Q³ α-cristobalite SiO₂(101) surface (4.9 SiOH nm⁻²), band of the O-H stretch of weakly hydrogen-bonded OH bonded to Si (the lower in wavenumber of 2 such; one mode per cell) at the reacting site before the step O-HfBr3* + NH3 → O-HfBr2(NH2)* + HBr (earlier: HfBr4 binds at O-H and loses Br as HBr), lateral cell size 1.6 nm² | HSE06-D3(BJ) | average length of the bonds undergoing the stretching vibration: 0.966 Å
bare surface of amorphous InGaZnO₄, band of the symmetric C-H stretch of CH3 bonded to Al (the higher in wavenumber of 2 such; one mode per cell) at the reacting site before the step AlMe2* → AlMe* + Me* (earlier: AlMe3 monomer dissociates at its bond to Me), lateral cell size 1.2 nm² | r2SCAN+rVV10 (remark: one small patch, and a learned potential made the glass) | average length of the bonds undergoing the stretching vibration: 1.097 Å | Cartesian force constant of the bonded pair projected onto the bond axis: 29.4 eV/Å²
β-Si3N4(0001) with 6.0 NH2 and 6.0 NH per nm², band of the Mo-N stretch of N bonded to two C and Mo (mixed with the skeletal bend at C bonded to three C and N; the lower in wavenumber of 2 such; one mode per cell) at the reacting site after the step N-H* + Mo(NtBu)2(NMe2)2 → N-Mo(NtBu)2(NMe2)* + HNMe2, 1.5 nm² cell | GGA-PBEsol (remark: the product may have lower forms) | average length of the bonds undergoing the stretching vibration: 1.961 Å
Si(110) slab with H atoms on the remaining surface sites, band of the Si-Cl stretch of Cl bonded to Si (mixed with the motion of the slab's own bonds; 3 modes per cell) at the reacting site after the step SiH2Cl2(g) → SiH2Cl* + Cl* (at two bonded surface atoms (bare Si and bare Si)), lateral cell size 1.3 nm² | GGA-PBEsol (remark: the product may have lower forms) | average length of the bonds undergoing the stretching vibration: 2.077 Å
hydroxylated monoclinic HfO2(-111), with 2.3 terminal OH and 2.3 bridging OH per nm², band of the O-H stretch of hydrogen-bonded OH bonded to two Hf (one mode per cell) at the reacting site after the step O-H* + SiH3(NSi2H6) → O-SiH3* + disilazane, 1.3 nm² cell | r2SCAN+rVV10 (remark: the product may have lower forms) | average length of the bonds undergoing the stretching vibration: 0.991 Å | Cartesian force constant of the bonded pair projected onto the bond axis: 36.4 eV/Å² | H···O hydrogen-bond length: 1.78 Å
clean Ir(111), band of the antisymmetric N-C stretch of CH3 bonded to N (mixed with the rock of CH3 bonded to N; the higher in wavenumber of 2 such; one mode per cell) at the reacting site after the step SiMe3* → SiMe2* + Me* (earlier: SiMe3(NMe2) dissociates at its bond to NMe2), lateral cell size 1.0 nm² | rev-vdW-DF2 (remark: the product may have lower forms) | average length of the bonds undergoing the stretching vibration: 1.474 Å